{"compound": "InGa2AlAs4", "space_group": "Amm2", "method": "PET-OMat-S (machine-learned potential)", "remark": "without LO-TO splitting", "highest zone-center phonon [cm-1]": 333}
{"compound": "C15 NaPt2", "method": "MS-PBEl", "calculated band gap [eV]": 0.00}